| compound | case | theory | remark | result |
|---|---|---|---|---|
| diamond-cubic Ge | In substitutional adjacent to a lattice vacancy, at the measured lattice, charge -3, atom: Ge with 3 Ge at 2.46 to 2.49 Å and 1 In at 2.83 Å, 2.2 Å from the defect | HSE06 ΔSCF on r2SCAN geometries | such values missed their lab check; one k-point can split like atoms by about 0.3 eV; less sure, as charge may have moved towards the hole | binding-energy shift of the Ge 2p photoemission peak from its position in the defect-free material -1.09 eV |
| GeO2 on (001) germanium | Ge atom (bonded to 4 O at 1.72 to 1.74 Å; 3.7 Å from the defect's centre; 3.1 Å into the amorphous GeO2 from the interface) at interstitial H (charge -1; 3.9 Å into the amorphous GeO2 from the interface) in a stack | r2SCAN ΔSCF on HSE06 geometries | atoms' shifts narrowly missed their lab check; one small model of the interface; a bond of the stack has broken | Ge 2p BE shift vs. the same atom without the defect -0.17 eV |
| w-AlN | Ge-on-Al substitution adjacent to a Hf-on-Al substitution, charge -2, atom: Ge with 3 N at 2.01 to 2.14 Å and 1 Hf at 2.47 Å, part of the defect | HSE06 ΔSCF on r2SCAN geometries | such values missed their lab check | Ge 2p XPS chemical shift vs. Ge on the Al site (q = +1) -3.72 eV |
| fully strained Si0.5Ge0.5 epilayer on (001)-oriented silicon | Ge atom (bonded to 3 Si at 2.40 to 2.47 Å; 2.1 Å from the defect's centre; 2.0 Å into the Si0.5Ge0.5 from the interface) at a Si vacancy (charge -1; spin moment 1 μB; 0.7 Å into the Si0.5Ge0.5 from the interface) in a stack | HSE06 ΔSCF | atoms' shifts narrowly missed their lab check; one small model of the interface; the mean of any spin-split line; includes a move of the unpaired electrons, which photoemission may not show | Ge 2p BE shift vs. the same atom without the defect -0.84 eV |
| α-quartz GeO2 | Ge vacancy adjacent to H in an interstitial position, charge -3, atom: Ge with 5 O at 1.78 to 1.92 Å and 1 Ge at 2.69 Å, 1.9 Å from the defect | HSE06 ΔSCF on r2SCAN geometries | such values missed their lab check; an unsure alignment | binding-energy shift of the Ge 2p photoemission peak from its position in the defect-free material -2.06 eV |